r2SCAN+rVV10 predicts that RhH₂Cl₆ [C2/c] has an E_form of -0.65 eV per atom.